MS1 run on Br6CaPb2 (C2/m) finished: mean electron effective mass = 0.59 electron masses
r2SCAN run on Ba2SrSnTe4 (Amm2) finished: mean electron effective mass = 0.61 electron masses
LDA run on C6FeN6Sn2 (P-3) finished: mean electron effective mass = 3.04 electron masses
HSE06+D3(BJ) run on GaInSe3 (Cmc21), 2D slab, 2 monolayers finished: mean electron effective mass = 0.19 electron masses
LDA run on AlHPRb (P63mc) finished: mean electron effective mass = 0.45 electron masses
r2SCAN+SOC run on Ca2Se4Sn (Pbam) finished: mean electron effective mass = 0.31 electron masses
HSE06 run on Br4I2Rb2Te (I4/m) finished: mean electron effective mass = 0.57 electron masses
LDA run on Cd2Cs3O8Ti2Tl (P-4) finished: mean electron effective mass = 0.67 electron masses